Crystal & Space group & Theory & Remark & Directional harmonic mean hole mass ⟨1/m$_{h}$*⟩⁻¹ [mₑ] \\
\hline
SnGe2Se2Te & Cmc21 & vdW-DF2 & - & 0.150 \\
MgCdO2 & Pmmn & PBEsol & doubtful & 1.310 \\